Calculated properties

Crystal, Case, Functional, Remark, "Reaction energy (from the free gas and the empty glass, negative if favourable) [eV]"
a-GeS2, "reaction S-S + HCl → S-Cl + H-S of one molecule with one S-S bond, typical homopolar bond of 2.06 Å, target S with 1 S and 1 Ge neighbours, departing S with 1 S and 1 Ge neighbours, making 94° with the bond", r2SCAN on r2SCAN+rVV10 geometries, the same calculation in r2SCAN+rVV10 missed its lab check on reaction energies; a learned potential made the glass, 0.55